At the r2SCAN+U level, titanium monoxide (P63/mmc) shows a K0 of 160 GPa.

At the r²SCAN level, a (0001)-oriented Gd2Mn2Ni5Cu3 surface (R3m) shows a specific surface energy of 1.50 J m⁻².

At the r²SCAN level, Fe2Ru2AlSi3 (Pn-3m) shows a net magnetic moment μ of 0.00 μ_B/atom.

At the r2SCAN's bands fitted to HSE06's (with spin-orbit coupling) level, ordered Cs0.5K0.5InSb4 (C2) shows a band gap used in the calculation (HSE06 with spin-orbit coupling) of 1.46 eV.

According to r²SCAN, a (132)-oriented post-perovskite calcium tin oxide surface has a specific surface energy of 1.39 J m⁻².

According to r²SCAN, a (100)-oriented SrPtO2 surface (Pmmm) has a specific surface energy of 0.64 J m⁻².

According to r²SCAN, LiSc5Zr3N9 (Cm) has a mass per unit volume of 5.06 g cm⁻³, a ΔE vs. competing phases of 9 meV atom⁻¹, a cohesive energy of the solid of 6.56 eV/atom and an electronic density of states at the Fermi level N(EF) of 0.11 per eV per atom.

At the HSE level, CaTm12H4O11F12 (P3m1) (remark: 4f levels left out) shows a theoretical smallest valence-to-conduction band separation at the same k-point of 2.79 eV and a bandgap calculated with spin–orbit coupling (SOC) of 2.39 eV.